First-principles data

Task: estimate the LC-ωPBE-D3(BJ)/SMD//B3LYP-D4 result for the aqueous cleavage of the Si-Ge bond of SiH3-GeH3 (a cluster model of SiGe) by F⁻ (3 further explicit waters, etchant at 1 mol/L, associative path) (remark: this method missed its lab check; no saddle was found, so a constrained structure stands in for it; in ωB97M-V/SMD it lies below a neighboring minimum, so is no barrier from that side).
Answer: Gibbs free energy of TS2 (Si–Ge bond cleavage) relative to the separated reactants at 25 °C 83.1 kJ mol⁻¹

Q: What does ωB97M-V//ωB97X-D3(BJ) give for the gas-phase dissociative electron attachment e⁻ + RuCp(SiH3)(CO)2 → RuCp(SiH3)(CO)⁻ (rearranged) + CO (remark: not checked against measurements)?
A: The thermodynamic threshold energy at 0 K is 0.51 eV.

Task: estimate the transition-state theory on r²SCAN+rVV10 result for one H2 molecule in amorphous SiOₓ with x = 1.75 (modelled as Si40O70) (at one cell's bottleneck, in a ring of 7 Si and 5 O atoms, centred 1.91 Å from the nearest atom of the undisturbed glass, closest contact H to O 2.19 Å) (remark: not checked against measurements; the glass is a bond-switching model; uncertain by an order of magnitude or more; a real film may be far more permeable).
Answer: cell-specific log10 permeability (mol/(m s Pa), dilute gas, T = 25 °C) -23.9, cell-specific log10 permeability (mol/(m s Pa), dilute gas, T = 200 °C) -19.9, cell-specific log10 permeability (mol/(m s Pa), dilute gas, T = 400 °C) -17.9 and cell-specific log10 permeability (mol/(m s Pa), dilute gas, T = 900 °C) -15.7

Task: estimate the ωB97M-V//ωB97X-D3(BJ) result for the gas-phase dissociation AsCl2(NEtMe)⁻ → AsCl(NEtMe)⁻ + Cl (remark: not checked against measurements).
Answer: D(0 K) 3.22 eV

Task: estimate the r²SCAN+rVV10 result for one iron atom on an unsupported 1T-phase PtSe₂ monolayer with one selenium vacancy on the upper side (where it lands from above).
Answer: QTAIM charge of Fe 0.72 e, Hirshfeld spin population of Fe, N↑ − N↓ 2.88 μ_B, total spin magnetic moment 2 μ_B and shortest iron–platinum distance 2.42 Å

Q: What does r²SCAN ΔSCF on r²SCAN+rVV10 geometries give for a surface O atom (bonded to 2 Al, and to Ta of the adsorbate; level with the adsorbate-free surface's top heavy atom) beside the adsorbed product of the step O-H* + TaCl5 → O-TaCl4* + HCl on hydroxylated α-Al₂O₃(0001) (15.3 bridging OH/nm²) (coverage 0.73 per nm²) (remark: its lab check passed, but had no case like this; the product may have lower forms)?
A: The binding energy E_b of the oxygen 1s level with respect to the vacuum level of the surface without adsorbates (calibrated to one measured line) is 534.71 eV, the E_B(O 1s) − E_B(substrate O 1s) is 0.47 eV, the ΔBE_initial(O 1s) vs. substrate peak is 0.99 eV and the ΔBE_final(O 1s) vs. substrate peak is -0.52 eV.

Q: What does rev-vdW-DF2 give for Cu_Si in CoSi₂(110) (Co/Si-terminated, site depth 3.8 Å) (remark: this method missed its lab check on pure metals)?
A: The E_f(Cu_Si) with respect to solid Cu and Si is 1.38 eV.

Q: What does r²SCAN with HSE06 band edges + a polaron self-interaction correction give for a Ga-for-Y substitution in C-type Y₂O₃ (on the 8a site with 6 O neighbours at a mean 2.28 Å) (remark: the host's gap may be too narrow; the carriers probably lie mostly on the host's atoms)?
A: The charge-state transition level (0/+) referenced to the VBM is 0.91 eV and the charge-state transition level (0/+) under the CBM is 4.75 eV.